Computed values

amorphous In-Ga-Zn oxide (In:Ga:Zn = 2:1:2), O atom (bonded to 2 Ga and 2 Zn; 2.65 Å from the defect) at interstitial H (charge +1; as a hydroxyl; nearest metals Zn at 2.4 Å, Zn at 2.4 Å, In at 2.5 Å, In at 2.6 Å and Ga at 2.7 Å) | r2SCAN (remark: not checked against measurements; a learned potential made the glass; without the cell's charged background, about 0.2 eV higher per unit of positive charge; with the core hole its sign may differ) | initial-state contribution to the O 1s binding energy shift from the average over O atoms in the defect-free film: 0.59 eV | initial-state ΔBE(O 1s) vs. the same atom without the defect: 0.12 eV
amorphous In-Zn mixed oxide with a molar In-to-Zn ratio of 1:2, O atom (of a hydroxyl; neighbours Zn at 1.97 Å (which has 4 O), Zn at 2.19 Å (5 O); H at 0.976 Å; 0.98 Å from the defect) at interstitial H (charge -1; as a hydroxyl; nearest metals Zn at 2.4 Å, Zn at 2.5 Å, Zn at 2.5 Å, Zn at 2.5 Å and In at 3.1 Å) | r2SCAN (remark: not checked against measurements; a learned potential made the glass; it may ionize in a larger cell; metals trap two of the electrons, and in HSE06 such forms are almost never as stable as charge +1; includes a lasting rearrangement of the glass; without the cell's charged background, about 0.2 eV higher per unit of positive charge; with the core hole its sign may differ) | initial-state contribution to the O 1s binding energy shift from the average over O atoms in the defect-free film: -0.05 eV | initial-state ΔBE(O 1s) vs. the same atom without the defect: 0.13 eV
amorphous In-Ga-Zn oxide (In:Ga:Zn = 1:4:1), O atom (bonded to 2 In and 1 Ga; 3.74 Å from the defect) at interstitial H (charge -1; as a hydroxyl; nearest metals Ga at 2.5 Å, Ga at 2.5 Å, Ga at 2.7 Å, Ga at 2.9 Å and Zn at 2.9 Å) | r2SCAN (remark: not checked against measurements; a learned potential made the glass; metals trap two of the electrons, and in HSE06 such forms are almost never as stable as charge +1; includes a lasting rearrangement of the glass; without the cell's charged background, about 0.2 eV higher per unit of positive charge; with the core hole its sign may differ) | initial-state contribution to the O 1s binding energy shift from the average over O atoms in the defect-free film: -0.82 eV | initial-state ΔBE(O 1s) vs. the same atom without the defect: -1.22 eV
amorphous In-Ga-Zn oxide (In:Ga:Zn = 2:1:3), O atom (bonded to 2 In and 2 Zn; 2.52 Å from the defect) at interstitial H (charge -1; as a hydroxyl; nearest metals Zn at 2.1 Å, Zn at 2.3 Å, Zn at 2.4 Å, In at 2.5 Å and In at 2.7 Å) | r2SCAN (remark: not checked against measurements; a learned potential made the glass; the structure isn't a minimum in HSE06; metals trap two of the electrons, and in HSE06 such forms are almost never as stable as charge +1; includes a lasting rearrangement of the glass; without the cell's charged background, about 0.2 eV higher per unit of positive charge; with the core hole its sign may differ) | initial-state contribution to the O 1s binding energy shift from the average over O atoms in the defect-free film: -0.12 eV | initial-state ΔBE(O 1s) vs. the same atom without the defect: -0.28 eV
amorphous In-Ga mixed oxide with a molar In-to-Ga ratio of 2:1, O atom (bonded to 3 In; to 3 In and 1 Ga without the defect; 3.34 Å from the defect) at interstitial H (charge +1; as a hydroxyl; nearest metals Ga at 2.3 Å, In at 2.4 Å, Ga at 2.6 Å, In at 3.0 Å and In at 3.4 Å) | r2SCAN (remark: not checked against measurements; a learned potential made the glass; without the cell's charged background, about 0.2 eV higher per unit of positive charge; with the core hole its sign may differ) | initial-state contribution to the O 1s binding energy shift from the average over O atoms in the defect-free film: -0.12 eV | initial-state ΔBE(O 1s) vs. the same atom without the defect: -0.07 eV
amorphous InGaZnO$_4$ cooled from the melt at 3 K/ps, O atom (bonded to 2 In and 2 Ga; 2.77 Å from the defect) at interstitial H (charge -1; as a hydroxyl; nearest metals Zn at 2.5 Å, In at 2.6 Å, In at 2.7 Å, In at 2.7 Å and In at 2.7 Å) | r2SCAN (remark: not checked against measurements; a learned potential made the glass; metals trap two of the electrons, and in HSE06 such forms are almost never as stable as charge +1; includes a lasting rearrangement of the glass; without the cell's charged background, about 0.2 eV higher per unit of positive charge; with the core hole its sign may differ) | initial-state contribution to the O 1s binding energy shift from the average over O atoms in the defect-free film: -0.25 eV | initial-state ΔBE(O 1s) vs. the same atom without the defect: -0.06 eV
amorphous In-Ga-Zn oxide (In:Ga:Zn = 1:1:2), O atom (bonded to 1 In and 2 Ga; 2.63 Å from the defect) at interstitial H (charge -1; as H on metal; nearest metals Zn at 1.6 Å, In at 1.9 Å, Ga at 2.5 Å, Ga at 3.0 Å and Ga at 3.4 Å) | r2SCAN (remark: not checked against measurements; a learned potential made the glass; usually not the lowest form at this charge; includes a lasting rearrangement of the glass; without the cell's charged background, about 0.2 eV higher per unit of positive charge; with the core hole its sign may differ) | initial-state contribution to the O 1s binding energy shift from the average over O atoms in the defect-free film: 0.41 eV | initial-state ΔBE(O 1s) vs. the same atom without the defect: 0.15 eV
amorphous indium gallium zinc oxide with an atomic ratio of In:Ga:Zn = 5:1:3, O atom (bonded to 3 In and 1 Zn; 3.52 Å from the defect) at interstitial H (charge -1; as a hydroxyl; nearest metals In at 2.3 Å, Zn at 2.5 Å, In at 2.5 Å, In at 2.7 Å and Zn at 3.0 Å) | r2SCAN (remark: not checked against measurements; a learned potential made the glass; metals trap two of the electrons, and in HSE06 such forms are almost never as stable as charge +1; includes a lasting rearrangement of the glass; without the cell's charged background, about 0.2 eV higher per unit of positive charge; with the core hole its sign may differ) | initial-state contribution to the O 1s binding energy shift from the average over O atoms in the defect-free film: 0.16 eV | initial-state ΔBE(O 1s) vs. the same atom without the defect: 0.07 eV
amorphous indium gallium zinc oxide with an atomic ratio of In:Ga:Zn = 3:2:1, O atom (bonded to 2 In and 2 Ga; 3.29 Å from the defect) at interstitial H (charge -1; as H on metal; nearest metals In at 1.8 Å, In at 2.2 Å, Ga at 3.0 Å, Zn at 3.6 Å and In at 3.7 Å) | r2SCAN (remark: not checked against measurements; a learned potential made the glass; usually not the lowest form at this charge; includes a lasting rearrangement of the glass; without the cell's charged background, about 0.2 eV higher per unit of positive charge; with the core hole its sign may differ) | initial-state contribution to the O 1s binding energy shift from the average over O atoms in the defect-free film: 0.53 eV | initial-state ΔBE(O 1s) vs. the same atom without the defect: 0.24 eV
amorphous In-Ga mixed oxide with a molar In-to-Ga ratio of 1:5, O atom (bonded to 1 In and 2 Ga; 2.96 Å from the defect) at interstitial H (charge -1; as H on metal; nearest metals Ga at 1.5 Å, Ga at 2.3 Å, Ga at 2.9 Å, Ga at 3.3 Å and In at 3.4 Å) | r2SCAN (remark: not checked against measurements; a learned potential made the glass; usually not the lowest form at this charge; without the cell's charged background, about 0.2 eV higher per unit of positive charge; with the core hole its sign may differ) | initial-state contribution to the O 1s binding energy shift from the average over O atoms in the defect-free film: -0.33 eV | initial-state ΔBE(O 1s) vs. the same atom without the defect: 0.00 eV
amorphous Ga-Zn oxide (Ga:Zn = 2:1), O atom (neighbours Ga at 1.82 Å (which has 4 O), Ga at 1.83 Å (4 O), Zn at 2.02 Å (4 O); 2.28 Å from the defect) at an O vacancy (charge +2; the missing O was bonded to 3 Ga; nearest metals Ga at 2.3 Å, Ga at 2.4 Å, Ga at 2.7 Å, Zn at 2.9 Å and Ga at 3.1 Å) | r2SCAN (remark: not checked against measurements; a learned potential made the glass; includes a lasting rearrangement of the glass; without the cell's charged background, about 0.2 eV higher per unit of positive charge; with the core hole its sign may differ) | initial-state contribution to the O 1s binding energy shift from the average over O atoms in the defect-free film: 0.52 eV | initial-state ΔBE(O 1s) vs. the same atom without the defect: 0.65 eV
amorphous indium gallium zinc oxide with an atomic ratio of In:Ga:Zn = 1:3:6, O atom (bonded to 4 Zn; 3.94 Å from the defect) at an O vacancy (charge +2; the missing O was bonded to 1 Ga and 3 Zn; nearest metals Zn at 2.2 Å, Ga at 2.3 Å, Zn at 2.5 Å, Zn at 2.6 Å and Ga at 3.1 Å) | r2SCAN (remark: not checked against measurements; a learned potential made the glass; includes a lasting rearrangement of the glass; without the cell's charged background, about 0.2 eV higher per unit of positive charge; with the core hole its sign may differ) | initial-state contribution to the O 1s binding energy shift from the average over O atoms in the defect-free film: -0.20 eV | initial-state ΔBE(O 1s) vs. the same atom without the defect: 0.25 eV
amorphous indium gallium zinc oxide with an atomic ratio of In:Ga:Zn = 4:1:1, O atom (bonded to 3 In and 1 Zn; 3.71 Å from the defect) at an O vacancy holding two H (charge +2; as one H on metal and a hydroxyl; the missing O was bonded to 3 In and 1 Zn; nearest metals In at 2.1 Å, In at 2.3 Å, Zn at 2.3 Å, In at 2.6 Å and Ga at 3.3 Å) | r2SCAN (remark: not checked against measurements; a learned potential made the glass; without the cell's charged background, about 0.2 eV higher per unit of positive charge; with the core hole its sign may differ) | initial-state contribution to the O 1s binding energy shift from the average over O atoms in the defect-free film: 0.55 eV | initial-state ΔBE(O 1s) vs. the same atom without the defect: 0.02 eV
amorphous In-Ga-Zn oxide (In:Ga:Zn = 2:1:1), O atom (bonded to 2 In and 2 Zn; 3.86 Å from the defect) at interstitial H (charge +1; as a hydroxyl; nearest metals Zn at 2.5 Å, In at 2.6 Å, Zn at 2.7 Å, Ga at 2.9 Å and Zn at 2.9 Å) | r2SCAN (remark: not checked against measurements; a learned potential made the glass; includes a lasting rearrangement of the glass; without the cell's charged background, about 0.2 eV higher per unit of positive charge; with the core hole its sign may differ) | initial-state contribution to the O 1s binding energy shift from the average over O atoms in the defect-free film: 0.69 eV | initial-state ΔBE(O 1s) vs. the same atom without the defect: 0.02 eV
amorphous indium gallium zinc oxide with an atomic ratio of In:Ga:Zn = 10:1:1, O atom (bonded to 4 In; 3.82 Å from the defect) at an O vacancy holding one H (charge +1; as H on metal; the missing O was bonded to 2 In and 1 Ga; nearest metals Ga at 2.0 Å, In at 2.3 Å, In at 2.7 Å, Zn at 3.7 Å and Ga at 3.8 Å) | r2SCAN (remark: not checked against measurements; a learned potential made the glass; without the cell's charged background, about 0.2 eV higher per unit of positive charge; with the core hole its sign may differ) | initial-state contribution to the O 1s binding energy shift from the average over O atoms in the defect-free film: 0.47 eV | initial-state ΔBE(O 1s) vs. the same atom without the defect: -0.01 eV
amorphous In-Ga mixed oxide with a molar In-to-Ga ratio of 1:1, O atom (of a hydroxyl; neighbours Ga at 1.92 Å (which has 4 O), Ga at 1.98 Å (4 O); H at 0.977 Å; 0.98 Å from the defect) at interstitial H (charge +1; as a hydroxyl; nearest metals Ga at 2.4 Å, Ga at 2.5 Å, Ga at 2.5 Å, Ga at 2.6 Å and In at 3.2 Å) | r2SCAN (remark: not checked against measurements; a learned potential made the glass; without the cell's charged background, about 0.2 eV higher per unit of positive charge; with the core hole its sign may differ) | initial-state contribution to the O 1s binding energy shift from the average over O atoms in the defect-free film: 1.05 eV | initial-state ΔBE(O 1s) vs. the same atom without the defect: 0.86 eV